Calculated properties

| compound | space group | case | theory | result | measured |
|---|---|---|---|---|---|
| monoclinic CoPdNi4B2 | Pm | - | r²SCAN | lattice parameter a 2.864 Å; b lattice parameter 6.687 Å; unit cell dimension c 4.334 Å; mass per unit volume 8.942 g cm⁻³; average nearest-neighbor distance ⟨dNN⟩ 2.060 Å; avg. distance from Co to its 13 NNs 2.501 Å | - |
| V6Mo | - | (100) slab, slab thickness ca. 9 Å, Miller indices {332} referred to the underlying cubic lattice | GGA-PBEsol | lattice parameter a 4.206 Å; b lattice parameter 4.969 Å; average nearest-neighbor distance ⟨dNN⟩ 2.447 Å; thickness between the outermost atoms 7.611 Å | - |
| orthorhombic K4Cu2SbBi | Amm2 | point defect Si_Sb, substitution level 1/4 | r²SCAN | lattice parameter a 6.332 Å; b lattice parameter 10.56 Å; unit cell dimension c 7.893 Å; mean dopant–neighbour distance over the 2 closest atoms 2.260 Å; ΔV_atom/V_atom -0.922 % | - |
| tetragonal Sc4GaN5 | I4/mmm | - | r²SCAN | lattice parameter a 3.166 Å; unit cell dimension c 22.21 Å | - |
| hexagonal Mg2LaZn3 | P6/mmm | point defect Cd_Mg, substitution level 1/12 | r²SCAN | lattice parameter a 5.624 Å; unit cell dimension c 4.453 Å; mean dopant–neighbour distance over the 6 closest atoms 2.774 Å; ΔV_atom/V_atom -0.010 % | - |
| tetragonal K5AuO2Te | P4/mmm | point defect Pt_Au, substitution level 1/4 | r²SCAN | lattice parameter a 5.383 Å; unit cell dimension c 9.198 Å; mean dopant–neighbour distance over the 2 closest atoms 1.937 Å; ΔV_atom/V_atom -0.298 % | - |
| rhombohedral SrMg2Au4Al | R-3m | - | r²SCAN | lattice parameter a 4.523 Å; unit cell dimension c 28.03 Å; mass per unit volume 9.542 g cm⁻³; average nearest-neighbor distance ⟨dNN⟩ 2.772 Å; minimum distance between any two atoms 2.663 Å | - |
| rhombohedral InAl2BP4 | R3m | point defect Sn_Al (site 1 of 2), substitution level 1/8 | r²SCAN | lattice parameter a 3.810 Å; unit cell dimension c 37.95 Å; mean dopant–neighbour distance over the 4 closest atoms 2.494 Å; ΔV_atom/V_atom 1.440 % | - |
| cubic CrIr3 | Pm-3m | - | r²SCAN | lattice parameter a 3.806 Å | a = 3.801 Å (α', ordered Cu3Au type) |
| VSnO2 | R-3m | In substituting for Sn, 1 in 7 | r²SCAN | lattice parameter a 3.068 Å; unit cell dimension c 19.84 Å; mean dopant–neighbour distance over the 2 closest atoms 2.337 Å; ΔV_atom/V_atom -0.258 % | - |
| monoclinic CuCdGaS3 | Cm | - | r²SCAN | lattice parameter a 12.86 Å; b lattice parameter 3.848 Å; unit cell dimension c 5.547 Å | - |
| CoCuF6 | C2/m | Cd substituting for Cu, 1 in 4 | r2SCAN+rVV10 | lattice parameter a 4.855 Å; b lattice parameter 8.203 Å; unit cell dimension c 4.875 Å; mean dopant–neighbour distance over the 6 closest atoms 2.197 Å; ΔV_atom/V_atom 3.886 % | - |